r2SCAN run on Mn-Ni-Cu compound MnNiCu2 in No. 123, neutral Vac_{Cu}, 32-atom cell, from the pure elements finished: formation energy = 1.4 eV
LDA run on copper platinum fluoride CuPtF6 in No. 148 (remark: doubtful: it includes the strain energy of another functional's geometry) finished: formation energy = -1.6 eV/atom
r2SCAN run on MoNi14Ge in P4/mmm, neutral Ni vacancy (site 2 of 5), 32-atom cell, from the pure elements (remark: doubtful) finished: formation energy = 1.1 eV
HSE06 run on copper bismuth oxide CuBiO3, (001) thin film, about 13 Å thick (on the ordered crystal's own axes), with As for the outermost Bi finished: calculated band gap = 1.6 eV
HISS run on Ba-Sr-In-Ga compound Ba2Sr3InGa5 in No. 187, Pb_{Ga} (3-fold site), 1 in 20 finished: density of states within about 0.4 eV of the Fermi level = 0.482 states/eV per atom
vdW-DF-C09 run on Ca-Ti-Ir compound CaTi2Ir2 in No. 139, neutral Ir_{i}, 25-atom cell finished: density of states within about 0.4 eV of the Fermi level = 0.630 states/eV per atom
PET-OMat-S (machine-learned potential) run on Zn2Mg2S3Se in No. 25 finished: shear modulus (Hill average) = 23.65 GPa, Young's modulus (Hill average) = 62.45 GPa, Poisson's ratio (Hill average) = 0.320, longitudinal speed of sound in a polycrystal = 5.231 km/s, transverse speed of sound in a polycrystal = 2.689 km/s, elastic Debye temperature = 317.6 K
LDA run on Zn-Al compound Zn2Al3 in No. 164 finished: density of states within about 0.4 eV of the Fermi level = 0.361 states/eV per atom
HISS+SOC run on potassium sodium niobium selenide K2NaNbSe4, (100) thin film, about 12 Å thick (on the ordered crystal's own axes) finished: electron affinity = 3.7 eV
WC run on Au-Cu compound Au5Cu in No. 189, (10-10) face, 17.0 Å film finished: calculated band gap = 0.0 eV
RS-DDH run on yttrium tantalum oxide Y3TaO7 in No. 63, Hf_{Ta}, 1 in 4 (remark: doubtful: the k-mesh, or the interpolation on it, may be too coarse) finished: calculated widest gap near the Fermi level = 4.966 eV
r2SCAN run on Sc8C2N3 in No. 12 finished: volume = 15 Å³/atom
PET-OMAD-S (machine-learned potential) run on Cu2Au7 in P-31m finished: bulk modulus = 159 GPa
vdW-DF-C09 run on CaAu2Zn5 in Immm finished: density of states within about 0.4 eV of the Fermi level = 0.376 states/eV per atom
PBEsol run on ScZn2Ga in P4/mmm finished: density of states within about 0.4 eV of the Fermi level = 0.546 states/eV per atom, shear modulus (Hill average) = 50.69 GPa, Young's modulus (Hill average) = 127.8 GPa, elastic constant C11 = 132.9 GPa, elastic constant C12 = 79.27 GPa, elastic constant C13 = 60.27 GPa
r2SCAN run on Pt-Pd-Bi compound PtPd3Bi8 in No. 148, Cd_{Bi} (next to 1 Bi and 3 Pd), 1 in 16 finished: density of states within about 0.4 eV of the Fermi level = 0.440 states/eV per atom